DFT results

- tetragonal BiMgTaO₆ in P4₂nm: r2SCAN+rVV10 heat of formation -2.3 eV per atom
- orthorhombic Sc₅ZrN₄ in F222: r2SCAN+rVV10 heat of formation -1.8 eV per atom
- trigonal RbNaTl₆Sr₁₂O₁₆ in P3m1: r2SCAN+rVV10 heat of formation -2.3 eV per atom
- monoclinic Ba₃CaAs₂F₂ in P2₁: HSE06+D3 heat of formation -2.4 eV per atom
- triclinic Pd₄Pt₉Hg₄Bi₁₀ in P-1: r2SCAN+rVV10 heat of formation -0.2 eV per atom
- triclinic In₁₆Ga₁₅Si₂P₃₁ in P1: r2SCANh heat of formation -0.4 eV per atom
- hexagonal Mg₅Si₃ in P6₃/m: PBEsol heat of formation -0.1 eV per atom
- AlWO4 in P21/c: r2SCAN+U heat of formation -2.7 eV per atom
- orthorhombic Mn₃FeGe₂ in Ibam: r2SCAN heat of formation -0.2 eV per atom
- triclinic (NH₄)₆Rb₃TlMg₉RuF₃₀ in P1: HSE06 heat of formation -2.1 eV per atom
- monoclinic NiPt₄Te₄ in P2/m: r2SCAN heat of formation -0.3 eV per atom
- rhombohedral BaSnN₂ in R-3m: r2SCAN heat of formation -0.2 eV per atom